Calculated properties

[HSE06] LiCuO₂ in C2/m, no. 12: calculated least direct gap = 2.81 eV
[PBE] InSbTe in P3m1, no. 156, wavelength: 532, thickness: 10: chroma C* = 0.00, share of sunlight that a flat surface absorbs = 17 %, share of daylight that a film 10 nm thick passes = 22 %, width of the hyperbolic range of photon energy = 0.00 eV
[r²SCAN] Tb₃As₂S in Immm, no. 71: density = 7.70 g/cm³, energy above competing phases = -5 meV/atom, states at Fermi level = 0.24 per eV per atom
[phonons alone in PBEsol, at 300 K] Hf₂BBi in R-3m, no. 166: mean free path of electrons at 300 K = 4.8 nm
[PBEsol] Rb2AgRhBr6 in P-3m1: volume = 31.2 Å³/atom
[r²SCAN] NdNbO₄ in P2₁/c, no. 14: density = 6.26 g/cm³, energy above competing phases = 46 meV/atom
[the Wannier-Mott model (on r2SCAN's masses and permittivity)] Cu₂GeS₃ in C222₁, no. 20: radius of the exciton by the Wannier-Mott model = 53.6 Å, binding energy of the exciton by the Wannier-Mott model = 0.013 eV
[r²SCAN] LiBaHSe in P4/nmm, no. 129: density = 4.32 g/cm³, energy above competing phases = 25 meV/atom, cohesive energy = 3.52 eV/atom
[PBEsol] half-Heusler MgPdSb in F-43m, wavelength: 633, thickness: 10: contrast of the reflectance between polarisations at 633 nm = 0 points, redness a* less yellowness b* = 33
[PET-MAD, harmonic (on a structure that the potential relaxed and DFT didn't)] GeBr₅Cl in P1, no. 1, element: Cl: lowest optical phonon at Γ (negative if imaginary) by a learned potential = 19 cm⁻¹, highest phonon at Γ without the LO shift by a learned potential = 400 cm⁻¹, lowest phonon among the waves that double the cell (negative if imaginary) by a learned potential = 11 cm⁻¹, most imaginary phonon (negative, or 0 if there is none) by a learned potential = 0 cm⁻¹, top of the phonon spectrum by a learned potential = 404 cm⁻¹, mean phonon frequency by a learned potential = 118 cm⁻¹
[r2SCAN+D4] Bi2SeS2 in R-3m: magnetic moment = 0.00 μB/atom
[r2SCAN+rVV10] Ca₂Ag in Pnma, no. 62: volume = 32.6 Å³/atom
[r²SCAN] Pb₂VO₂(SeO₃)₂Cl in P2₁, no. 4 (remark: without LO-TO splitting): highest zone-center phonon = 946 cm-1
[r2SCAN+rVV10] TaWO₅I in Cm, no. 8 (remark: without LO-TO splitting): highest zone-center phonon = 1002 cm-1
[r²SCAN] La2CCl in P63/mmc: formation energy = -1.26 eV/atom
[r²SCAN] ScTiNbO₆ in P4₂, no. 77: volume = 11.4 Å³/atom